Task: estimate the r2SCAN+rVV10 result for Pr3MnBi5 (P63/mcm).
Answer: real part of the dielectric function at 633 nm 4.4 and imaginary part of the dielectric constant at a wavelength of 633 nm 21

Q: What does r2SCAN meta-GGA give for Zr₉Mo₄Ir (P6₃/mmc, No. 194)?
A: The real part of the dielectric function at 633 nm is -5.1 and the imaginary part of the dielectric constant at a wavelength of 633 nm is 27.

Q: What does r2SCAN meta-GGA give for YNi₉Si₃ (C2/m, No. 12)?
A: The real part of the dielectric function at 633 nm is -7.7 and the imaginary part of the dielectric constant at a wavelength of 633 nm is 21.

Q: What does r2SCAN meta-GGA give for NiPd3Sb8 (R-3)?
A: The real part of the dielectric function at 633 nm is -2.1 and the imaginary part of the dielectric constant at a wavelength of 633 nm is 40.

Task: estimate the r2SCAN meta-GGA result for Sc₂Ru₂Al (Immm, No. 71).
Answer: real part of the dielectric function at 633 nm 0.59 and imaginary part of the dielectric constant at a wavelength of 633 nm 21

Q: What does r2SCAN+rVV10 give for LaY₃Te₄ (Cmmm, No. 65)?
A: The real part of the dielectric function at 633 nm is -1.9 and the imaginary part of the dielectric constant at a wavelength of 633 nm is 3.4.

Task: estimate the r2SCAN meta-GGA result for BaPdZnAl (R3m).
Answer: real part of the dielectric function at 633 nm -6.9 and imaginary part of the dielectric constant at a wavelength of 633 nm 10

Task: estimate the r2SCAN meta-GGA result for HfCoPdGa (F4̄3m, No. 216).
Answer: real part of the dielectric function at 633 nm 5.8 and imaginary part of the dielectric constant at a wavelength of 633 nm 14

Q: What does r2SCAN meta-GGA give for hR24-WB₃?
A: The real part of the dielectric function at 633 nm is 13 and the imaginary part of the dielectric constant at a wavelength of 633 nm is 12.

Task: estimate the r2SCAN meta-GGA result for Ni₅Si₃ (C2/c, No. 15).
Answer: real part of the dielectric function at 633 nm -4.9 and imaginary part of the dielectric constant at a wavelength of 633 nm 15

Q: What does r2SCAN meta-GGA give for Y2AgIn8 (P4/mmm)?
A: The real part of the dielectric function at 633 nm is -19 and the imaginary part of the dielectric constant at a wavelength of 633 nm is 27.

Q: What does r2SCAN meta-GGA give for Sr₂Ag₅Ga₅ (Pmmm, No. 47)?
A: The real part of the dielectric function at 633 nm is -8.1 and the imaginary part of the dielectric constant at a wavelength of 633 nm is 16.

Q: What does r2SCAN meta-GGA give for Sr₂Ni₅B₄ (C2/m, No. 12)?
A: The real part of the dielectric function at 633 nm is -3.8 and the imaginary part of the dielectric constant at a wavelength of 633 nm is 17.

Q: What does r2SCAN meta-GGA give for Hf₅ZrIn₆ (Cmmm, No. 65)?
A: The real part of the dielectric function at 633 nm is 4.2 and the imaginary part of the dielectric constant at a wavelength of 633 nm is 18.

Q: What does r2SCAN meta-GGA give for CoPd₄Pt₅ (P4/mmm, No. 123)?
A: The real part of the dielectric function at 633 nm is -21 and the imaginary part of the dielectric constant at a wavelength of 633 nm is 21.

Q: What does r2SCAN meta-GGA give for La2Cu4InSn3 (P-4m2)?
A: The real part of the dielectric function at 633 nm is 0.60 and the imaginary part of the dielectric constant at a wavelength of 633 nm is 19.